Computed values

Fe-Co-Ni compound Fe5CoNi4 (P4/mmm, #123), (110) facet, d_slab = 7.0 Å by PBEsol => surface formation energy 2.81 J/m2
TaB2 (tantalum boride) (P-3m1, #164), substitutional Lu on the Ta site, 1-in-18 replacement by r²SCAN => DOS within ~0.4 eV of EF 0.294 states/eV per atom
LaPtAlSi2 (I4mm), neutral Al-on-La antisite, 45-atom cell by PBEsol => DOS within ~0.4 eV of EF 0.353 states/eV per atom
TaVGe (tantalum vanadium germanide) (Imma, #74) by HSE06 => DOS within ~0.4 eV of EF 0.440 states/eV per atom
Sc3In3Ga2N8 (scandium indium gallium nitride) (Pm, #6), substitutional Al on the In site (site 3 of 3), 1-in-6 replacement by r²SCAN => substitutional energy -2.81 eV
Mg5Zn3O8 (magnesium zinc oxide) (I4/mmm, #139), substitutional Cu on the Mg site (site 2 of 2), 1-in-10 replacement by PBEsol+U => calculated occupied-unoccupied gap 1.152 eV
Zr4O4TeS3 (Cm, #8) by r2SCAN+D3(BJ) => atomic volume 17.0 A^3/atom
Cs2PbBr4 (cesium lead bromide) (C2/m, #12) by r²SCAN (remark: doubtful) => orientationally averaged effective hole mass (harmonic average) 1.927 m_0